| Crystal | Symmetry | Functional | Energy of formation [eV/atom] |
|---|---|---|---|
| Sn3Si3P8 | P-6, No. 174 | PBEsol | 0.19 |
| tungsten molybdenum tin sulfide W2MoSnS8 | P-6m2, No. 187 | rev-vdW-DF2 | -0.71 |
| Fe2Te3O9 | P6_3/m, No. 176 | PBE+U | -1.55 |
| zirconium titanium nitride Zr3Ti4N7 | C2/m, No. 12 | r2SCAN | -1.89 |